{"formula": "BiMnNO", "sg": "P4/nmm", "case": "at p = 12 GPa", "xc": "BLYP", "calculated band-gap energy [eV]": 0.00}